HSEsol gives the (001) surface of GeSiO4 (P21/c) (7.1 Å film) an electron affinity of 3.67 eV. DFT-PBEsol gives the (110) surface of zinc-blende GaAs (F-43m) (18.1 Å film) an electron affinity of 4.12 eV. When it is measured, the electron affinity is 4.07 eV (single crystal, (110) face, photoelectric threshold minus gap). DFT-HSE06 gives cubic zinc telluride(110) surface (6.5 Å thick film) an electron affinity of 3.34 eV. Experiment gives ZnTe (zincblende, F-43m) an electron affinity of 3.53 eV (300 K). DFT-PBEsol predicts that a (110)-oriented surface of sodium lanthanum disulfide (NaLaS2) (I4_1/amd, tetragonal) (6.1 Å thick film) has an electron affinity of 2.45 eV. PBE+D3 gives a 2D sheet of AsP (C2, monoclinic) (3L) an electron affinity of 4.16 eV. PBE+D3(BJ) predicts that a 2D sheet of In3Se2S (Cm, monoclinic) (2L) has an electron affinity of 4.58 eV. BLYP+D3 gives a 2D sheet of ordered InSe0.5S0.5 (R3m, rhombohedral) (2L) (remark: doubtful) an electron affinity of 4.86 eV. DFT-r2SCAN predicts that SnMgO2(010) surface (P2_1/m, monoclinic) (7.0 Å thick film) has an electron affinity of 2.69 eV. DFT-PBE predicts that Si2CGe(11-20) surface (P3m1, trigonal) (6.9 Å thick film) has an electron affinity of 4.43 eV. PBE+D3 gives Cd2Zn2Se3Te(010) surface (Cm, monoclinic) (10.5 Å thick film) an electron affinity of 3.97 eV. DFT-r2SCAN predicts that a 2D sheet of rhombohedral moly disulfide (1 ML) has an electron affinity of 4.20 eV. In the lab, MoS2 (P63/mmc) shows an electron affinity of 4 eV. HSE06@PBE gives B1 baria(110) surface (9.9 Å thick film) an electron affinity of 1.13 eV. In the lab, BaO (Fm-3m) shows an electron affinity of 1 eV (single crystal, approximate value, optical).